Formula & Symmetry & System & Functional & Remark & Result \\
\hline
θ-copper dialuminide & I4/mcm & point defect Li(Cu) & GGA-PBEsol & not checked against measurements & hydrostatic strain-induced shift in formation energy at ΔV/V = -1.5% 17 meV; hydrostatic strain-induced shift in formation energy at ΔV/V = +1.5% -20 meV; E_f(ε) − E_f(0) for biaxial strain ε = -2% in the (001) plane 45 meV; E_f(ε) − E_f(0) for biaxial strain ε = +2% in the (001) plane -61 meV; change in defect formation energy at -1% strain under uniaxial stress along [100] 7 meV; change in defect formation energy at +1% strain under uniaxial stress along [100] -10 meV \\
Si2Cl6 adsorbed on bare amorphous InGaZnO4 & - & coverage 0.86 per nm², intact & r²SCAN+rVV10 & not checked against measurements; one small patch, and a learned potential made the glass; at best metastable, as a reacted form is lower in r2SCAN+rVV10 & adsorption energy (negative if bound) -2.02 eV \\
Si-Br bond cleavage in SiH2(SiH3)-Br (cluster model of halogen-etched Si) by aqueous HF2⁻ & - & 3 additional explicit water molecules, 1 M etchant, associative mechanism & DLPNO-CCSD(T)/CBS//B3LYP-D4 plus ωB97M-V/SMD solvation & this method missed its lab check & Gibbs free energy of the reactant complex relative to the separated reactants at 25 °C 35.0 kJ/mol; Gibbs free energy of the intermediate (adduct) relative to the separated reactants at 25 °C -25.4 kJ/mol; Gibbs energy of the second transition state relative to the separated reactants (Si-O forms and Si-Br breaks, 25 °C) -5.2 kJ/mol; free energy of the product complex with respect to the isolated reactants at 25 °C -37.7 kJ/mol \\
amorphous HfO2 film surface with an areal OH density of 6.7/nm² & - & reaction O-[C3H9Si]* + HfI4 → O-HfI3* + [C3H9Si]I at a full inhibitor layer of (dimethylamino)trimethylsilane (bound by SiMe3(NMe2) + H* → SiC3H9* + C2H7N; 2.5 per nm²), less one molecule per cell,, 1.19 nm² surface unit cell, gas-phase pressure of 10 Pa & transition-state theory on rev-vdW-DF2//r²SCAN+rVV10 & not checked against measurements; one patch of a glass that a learned potential made; with estimated vibrations & log10 of the site-normalized net reaction rate in s⁻¹ at 150 °C, with competing channels neglected -6.8; log10 of the site-normalized net reaction rate in s⁻¹ at 250 °C, with competing channels neglected -6.0; log10 of the site-normalized net reaction rate in s⁻¹ at 350 °C, with competing channels neglected -5.4 \\
4H-carborundum & P63mc & point defect Mg(i), polytype 4H, total charge Q = +2 & r²SCAN & - & 4th to 6th shortest Mg–Si interatomic distance 2.47 Å; bond-stretching force constant k between Mg and its 4th through 6th closest Si atoms 6.5 eV/Å² \\
O-terminated TiN(111) (1 ML of O on the sites of the next N layer, with H on one third of the O atoms) & - & C atom (bonded to 3 H and Al; one of 2 alike) of intact adsorbed AlMe2Cl, adsorbate coverage of 1.08 per nm² & r²SCAN on r²SCAN+rVV10 geometries & an idealized termination & Bader effective charge of carbon in the ground state -0.73 e \\
nickel monosilicide & Pnma & self-supporting film (orientation (010), thickness 0.83 nm), 5 ML thick & RPBE on rescaled r²SCAN geometries & - & density of states at the Fermi level 0.395 states/(eV atom) \\
amorphous In-Ga oxide (In:Ga = 1:2) & - & Ga atom (bonded to 4 O at 1.81 to 1.89 Å) (the 3rd highest in coupling of 3 such), defect-free, quenched sample 2 & r²SCAN & such values missed their lab check; a learned potential made the glass & quadrupole interaction constant C_Q of the ⁷¹Ga nucleus -22.6 MHz; electric-field-gradient (EFG) asymmetry η 0.56 \\
Y5Si3C & P63/mcm & DFT-r2SCAN optimised crystal structure & r²SCAN + Boltzmann transport with a constant mean free path & this method missed its lab check; the bands' parts of the mean Hall coefficient nearly cancel, so unequal scattering could change even its sign; so anisotropic that a polycrystal's value can lie far from the mean & ordinary low-field Hall coefficient RH for B ∥ a at 295 K (negative for electrons) 10.2 ×10⁻¹⁰ m³/C; low-field ordinary Hall coefficient RH at 295 K for B ∥ c -31.6 ×10⁻¹⁰ m³/C; orientation-averaged normal Hall coefficient at 295 K (low field, negative for n-type conduction) -3.75 ×10⁻¹⁰ m³/C \\
SiH4 on amorphous Si3N4 (4.3 F and 4.3 NH per nm²) & - & molecular adsorption, coverage 0.86 nm⁻² & CCSD(T)-corrected RPA+rSE//r²SCAN+rVV10 & not checked against measurements; one small patch, and a learned potential made the glass; the surface is metastable, as it has a lower form & adsorption energy (negative if bound) -0.24 eV \\
gas-phase dissociative ionization e⁻ + BH(NMe2)2 → B(NMe2)2 + H⁺ + 2 e⁻ & - & - & r²SCAN-D4//ωB97X-D3(BJ) & not checked against measurements & thermodynamic threshold (T = 0 K) 17.87 eV \\
[AlCl(OH)(H2O)4]⁺ in aqueous solution & - & singlet octahedral complex & B3LYP-D4/C-PCM with no outer waters & - & maximum harmonic vibrational wavenumber 3846 1/cm \\
AlMe2Cl adsorbed on fluorinated α-Al2O3(0001), with 5.1 terminal F and 5.1 bridging F per nm² & - & coverage 0.73 per nm², intact & RPBE-D3//r²SCAN+rVV10 & not checked against measurements; counts from the monomer, though the vapour can be largely dimers & adsorption energy (negative if bound) -1.40 eV \\
diamond-cubic germanium & Fd-3m & F(i)–Vac(Ge) center, overall spin moment 2 μB when the defect charge is -1, 1 μB when it is -2 & HSE06 & the spin is unsure; such values missed their lab check & Franck–Condon shift dFC in charge state -2, from the geometry of charge state -1 0.14 eV \\
ThCr2Si2-type ScCo2Si2 & - & - & r²SCAN & not checked against measurements & PDOS_Si-s(EF)/ΣPDOS(EF) 2 %; Si p-orbital share of the PDOS at EF 16 %; Si d contribution to the projected density of states at the Fermi level 2 % \\
methylated amorphous SiO2 (a model of SiOCH), with 2.8 Si-CH3 and 1.4 OH per nm² & - & MoO2Cl2 adsorbed on a full inhibitor layer of butylphosphonic acid (bound by BuPO3H2 + OH* → PC4H10O3* + H2O; 0.7 per nm²), 1.45 nm² cell, gas at 10 Pa & transition-state theory on optB88-vdW//r²SCAN+rVV10 & not checked against measurements; one patch of a glass that a learned potential made; the slab may have a lower form; with estimated vibrations & log10 θ_mol,eq (fractional, non-reactive) at 400 °C -6.9 \\
w-AlN:La with La at 8.33% of cation sites, filling adjacent (0001) cation layers successively & - & Al44La4N48 periodic cell, no epitaxial constraint, relaxed lattice & r²SCAN & the same calculation in HSE06 missed its lab check & calculated energy gap (counting any defect levels) 2.73 eV \\
otherwise H-covered Si(001)-2×1 with rebonded SB steps & - & reaction Br* + H* → HBr(g) (recombinative desorption) at the two atoms of the upper terrace's last dimer (Ge-Br and Ge-H), 4.73 nm² cell & HSE06-D3(BJ)//r²SCAN+rVV10 & not checked against measurements & reaction energy with products at infinite separation 2.36 eV; reaction energy to the adsorbed products, before desorption 2.00 eV; desorption energy of the gaseous product 0.37 eV \\
a vacancy of N at the 180° domain wall on (10-10) in wurtzite AlN & - & the zigzag inversion boundary IDB*, at -2% biaxial strain across the polar axis, charge +1, one defect per 92 Å² of wall & r²SCAN on r²SCAN+rVV10 geometries & not checked against measurements; uncorrected for its images' field, which can attract the wall & Eb to the domain wall (positive if attractive) 0.266 eV; absolute domain-to-domain energy difference of the defect 0.000 eV \\
atomic Cl on I-precovered Rh(111) (6.0 I/nm²) & - & 1.01 nm² surface supercell & rev-vdW-DF2 & this method missed its lab check on clean surfaces & adsorption energy E_ads (negative = bound) -3.02 eV; E_ads − E_ads(clean surface), positive if weaker 0.59 eV \\
reaction of SiH3F with H2O in water to give HF and SiH3(OH) & - & 1 M undissociated species in pure water, implicit solvent only & r²SCAN-D4/SMD//B3LYP-D4 & checked against only a few measurements; the continuum hydrates HF too weakly & free-energy change ΔG from reactants to products at 25 °C 33.2 kJ/mol \\
perovskite BaZrO3 with 4 Ca for Ba in 8 formula units & - & one quasi-random cell, stress-free, space group Pm & r²SCAN+rVV10 & not checked against measurements & mean distance between barium and its coordinating neighbours 2.822 Å; minimum bond length around Ba 2.603 Å; ECoN(Ba) 9.6; maximum displacement d_max of Ba from its ideal site 0.12 Å; mean distance between calcium and its coordinating neighbours 2.495 Å; minimum bond length around Ca 2.392 Å \\
reaction Ru(hfac)* → Ru* + hfac* on Ru(0001) & - & hfac: hexafluoroacetylacetonate & r²SCAN+rVV10//rev-vdW-DF2 & the same calculation in rev-vdW-DF2 missed its lab check; an earlier saddle may be higher & intrinsic activation energy of the surface step, from the adsorbed reactant 0.31 eV \\
polar orthorhombic Hf0.5Zr0.5O2 (space group 29) with cation-site Gd at 12.5% and compensating O vacancies on 3.12% of the O sublattice & - & stress-free, one Hf14Zr14Gd4O62 SQS, monodomain, 1 = long axis, 3 = polarization direction with fluorite as the nonpolar reference & GGA-PBEsol & not checked against measurements & elastic constant C44 69 GPa; elastic constant C55 57 GPa; elastic constant C66 93 GPa \\
clean Cu(111) & - & reaction HfCp(NMe2)3 → Hf(C5H5)(NMe2)2* + NMe2* (HfCp(NMe2)3 = (cyclopentadienyl)tris(dimethylamido)hafnium) at a full inhibitor layer of hexanethiol (bound by HexSH → C6H13S* + ½ H2; 6.1 per nm²), 1.48 nm² surface unit cell, gas-phase pressure of 10 Pa & transition-state theory on r²SCAN+rVV10 & not checked against measurements; a surface atom is drawn up, over an unknown barrier; from a constrained structure, not a true saddle; its electronic state is in doubt; with estimated vibrations & log10 of the attempt frequency for reaction from the adsorbed state in s⁻¹ at 250 °C 9.8; base-10 logarithm of the unimolecular rate constant from the adsorbed state in s⁻¹ at 250 °C -31.3 \\
shorted SrRuO3(001)/BaTiO3(001)/SrRuO3(001) MFM stack (tetragonal P4mm ferroelectric, RuO2 electrode termination) & - & 17 cation planes thick, ending in BaO, cubic perovskite SrRuO3 strained to fit the film, abrupt single-domain model, with Pb in place of all the outermost cations at its top interface, polarized toward the top interface, planes counted from the interface that the polarization points away from & r²SCAN+rVV10 & not checked against measurements & avg. cation Bader charge, cation plane no. 1 1.57 e; avg. cation Bader charge, cation plane no. 2 2.29 e; avg. cation Bader charge, cation plane no. 3 1.56 e; avg. cation Bader charge, cation plane no. 4 2.30 e; avg. cation Bader charge, cation plane no. 5 1.56 e; avg. cation Bader charge, cation plane no. 6 2.30 e \\
Cr–Ta pair (neutral atoms, isolated) & - & lowest state found, head-on (180° c.m. scattering), c.m. energies & scalar-relativistic CCSD(T) & not checked against measurements; lacks spin-orbit coupling, which matters here; less sure, as one determinant describes the pair poorly & turning-point distance for a collision energy of 1 eV 1.615 Å; turning-point distance for a collision energy of 3 eV 1.534 Å; turning-point distance for a collision energy of 10 eV 1.401 Å \\
H-elimination step cyclo[CCCHCHCHCH]* → cyclo[CCCCHCHCH]* + H* on an Mo(321) slab & - & - & rev-vdW-DF2 & not checked against measurements & ΔrE for separately adsorbed species -0.09 eV \\
vacant O site near the boundary between non-crystalline Al2O3 and non-crystalline InGa3Zn2O8 & - & 5.1 Å into the amorphous Al2O3 from interface 2, total charge 0, reaction: the O vacancy + H2 → 2 H on its cations & RPBE & one path at one site in one model; not checked against measurements & reverse barrier 1.38 eV \\
Hf(OiPr)4 adsorbed on Si(100)-(2×1), with one Cl on each dimer atom & - & molecular adsorption, coverage 0.42 nm⁻² & RPBE-D3//r²SCAN+rVV10 & not checked against measurements; counts from the monomer, though the vapour can be largely dimers & adsorption energy (negative if bound) -0.71 eV \\
O vacancy near the interface of an amorphous HfO2 layer on a MoS2 monolayer & - & a-HfO2 side, 3.1 Å from interface 1, site with 3 Hf nearest neighbors & HSE06+D3(BJ) & one site in one model; shallow levels aren't counted; a lower structure may be missing & most stable charge state from VBM to CBM of ML MoS2 2 e \\
the Σ21 (4-21)[11-2] symmetric tilt grain boundary in L12 Al3Sc & - & - & GGA-PBEsol & not checked against measurements & σGB (grain boundary energy) 1.024 J m⁻² \\